Compound	Functional	Remark	Result
the gas-phase insertion Pt(CH3)2(CO)2 + SiCl2 → Pt(SiCl2CH3)(CH3)(CO)2	ωB97X-D3(BJ)	-	Hirshfeld charge on the Pt in the product 0.18 e; Hirshfeld charge on the Si in the product 0.21 e
formation of PtH(GeH3)(CH3)2 from Pt(CH3)2 and GeH4 by gas-phase oxidative addition	ωB97X-D3(BJ)	a species has a lower, rearranged form; the bond is only partly broken in the product	Hirshfeld charge on the Pt in the product 0.25 e